First-principles data

## first transition state in the aqueous cleavage of the Si-O bond of Si(CH3)F2-OSiH3 (a cluster model of a low-k organosilicate) by acid hydrolysis with H3O⁺, 3 further explicit waters, etchant at 1 mol/L, associative path; at this point: Si-O forms
B3LYP-D4/C-PCM results
length of the Si–O bond to the leaving group: 1.658 Å
imaginary frequency (absolute value): 111 cm^-1
Si···O distance for the bond being formed: 2.340 Å
∠(incoming group···central atom–leaving group): 86 degrees

## second transition state in the aqueous cleavage of the Si-O bond of Si(OH)F2-OH by HF with HCl, 3 further explicit waters, etchant at 1 mol/L, its parts already together, associative path; at this point: H transfer
B3LYP-D4/C-PCM results
length of the Si–O bond to the leaving group: 1.740 Å
imaginary frequency (absolute value): 269 cm^-1

## TS3 of F⁻ attack on the Si-O bond of the SiF3-OSi(OH)3 cluster model of SiO2 in aqueous solution, 6 further explicit waters, etchant at 1 mol/L, associative path; at this point: H transfer
B3LYP-D4/C-PCM results
length of the Si–O bond to the leaving group: 1.735 Å
imaginary frequency (absolute value): 330 cm^-1

## the transition state of the gas-phase ligand exchange Ru(acac)2(CO)2 + SiH2I2 → Ru(acac)I(CO)2 + SiH2IOC(CH3)(CHC(CH3)(O)), singlet path; acac: acetylacetonate
ωB97X-V results
incipient Si–O bond distance: 1.71 Å
Mayer bond order (MBO) of the Si–O bond being formed: 0.86